With B3LYP-D4/C-PCM with no outer waters, we obtain for [Cu(HPO₄)(H₂O)₄](aq) (square pyramidal, doublet, ligand bound by 1 phosphoryl O, protonated at phosphoryl O; ligand, in any protonation state: phosphate) a bond length from Cu to the ligand's phosphoryl O of 1.928 Å, a shortest Cu–O(water) distance of 2.014 angstrom and a maximum Cu–O(water) bond length of 2.298 angstrom.